Simulation summary

hydroxylated monoclinic (1̄11) ZrO₂ with surface densities of 2.3 × 10¹⁴ cm⁻² terminal OH, 2.3 × 10¹⁴ cm⁻² bridging OH and 2.3 × 10¹⁴ cm⁻² H₂O, C atom (in C2H6In; bonded to 3 H and In; one of 2 alike) of the adsorbed product of the step O-H* + InMe3 → O-InMe2* + CH4, coverage 0.75 per nm²; r2SCAN+rVV10 (remark: the product may have lower forms); carbon–hydrogen bond length: 1.09 Å; carbon–indium bond length: 2.15 Å; vertical offset Δz from the highest non-H atom of the pre-adsorption surface: 2.5 Å